First-principles data

| Crystal | Case | Method | Remark | Result |
|---|---|---|---|---|
| the reaction CH3C(CH)CH2* + O* → CH3C(CH)CH* + OH* on Mo(110) | - | rev-vdW-DF2 | this method missed its lab check | activation energy relative to the separately adsorbed reactants 1.28 eV |
| isolated neutral H–Sb atom pair | lowest-energy state found, with respect to the isolated atoms | scalar-relativistic ωB97M-V | not checked against measurements | V(r = 0.6 Å) 70.76 eV; V(r = 0.7 Å) 43.44 eV; V(r = 0.8 Å) 26.82 eV; V(r = 0.9 Å) 16.10 eV; V(r = 1 Å) 9.063 eV; V(r = 1.1 Å) 4.450 eV |